Calculated properties

Compound  Case  Functional  Remark  Standard Gibbs free energy change at 25 °C [kJ mol⁻¹]
the aqueous conversion of [Cu(CN)(H2O)3] (roughly tetrahedral, singlet, ligand bound by 1 C) to [Cu(CN)(H2O)] (linear, singlet, ligand bound by 1 C)  balanced by liquid water; ligand, in any protonation state: cyanide  PBE0-D3(BJ)/SMD//B3LYP-D4 with no outer waters  not checked against measurements  -11.8